Simulation summary

We ran DFT (PBEsol) on rhombohedral perovskite rubidium germanium iodide and found that its minimum optical phonon frequency ω$_{min}$ at the Γ point (imaginary modes negative) is 21.00 1/cm.

When Cr2MnFe (P4/mmm) is calculated with DFT (PBE) (remark: doubtful), the minimum optical phonon frequency ω$_{min}$ at the Γ point (imaginary modes negative) is 147.4 1/cm.

We ran DFT (PBEsol) on Zr$_{2}$CN (P4/mmm, No. 123) and found that its minimum optical phonon frequency ω$_{min}$ at the Γ point (imaginary modes negative) is 215.5 1/cm.

We ran PET-OMAD-S (machine-learned potential) on a 2D sheet of ScSbSeTe$_{2}$ (isotropic in-plane strain of +1.2%) and found that its minimum optical phonon frequency ω$_{min}$ at the Γ point (imaginary modes negative) is 44.64 1/cm.